DFT results

[r²SCAN+U] K2Mn4FeAlO12 (space group C2/m), (10-2) surface: specific surface energy = 0.9 J/m²
[r2SCAN meta-GGA] ZnTiMoO6 (space group Pbcn), (010) surface: specific surface energy = 0.4 J/m²
[r2SCAN meta-GGA] Bi3IrO7 (1 1 0) (space group Cmcm): specific surface energy = 0.7 J/m²
[r2SCAN meta-GGA] ZnScGaS4 (1 0 1) (space group I-4): specific surface energy = 0.5 J/m²
[r²SCAN+rVV10] Ca4Zn2Te3 (01-13) (space group P-3m1): specific surface energy = 0.5 J/m²
[r²SCAN+rVV10] Cs2TlSb7 (space group P-1), (1-11) surface: specific surface energy = 0.2 J/m²
[r²SCAN+rVV10] KAu3SnSi2Te6 (01-15) (space group R3): specific surface energy = 0.3 J/m²
[r²SCAN+rVV10] Li6Sn4S5 (5 1 0) (space group C2/m): specific surface energy = 0.4 J/m²
[r²SCAN+rVV10] KZnInSbAs (0 0 1) (space group Pnma): specific surface energy = 0.5 J/m²
[r2SCAN meta-GGA] ScGaTi4Nb2O16 (space group P2), (010) surface (remark: may be polar): specific surface energy = 1.3 J/m²
[r2SCAN meta-GGA] antiperovskite Ca3SnO (1 0 0) (remark: may be polar): specific surface energy = 1.1 J/m²
[GGA-PBEsol] Ca2Cu3Zn8Al6 (0001) (space group R-3m): specific surface energy = 1.1 J/m²
[r2SCAN meta-GGA] Tb2InGe2 (space group P4/mbm), (211) surface: specific surface energy = 0.9 J/m²
[r²SCAN+D4] Hf3C2 (0001) (space group P-3m1): specific surface energy = 1.9 J/m²
[r²SCAN+rVV10] NaGe2Br5 (1 0 -1) (space group C2): specific surface energy = 0.1 J/m²
[GGA-PBEsol] Y3BiMgSe3 (1 0 0) (space group Pm-3m): specific surface energy = 0.4 J/m²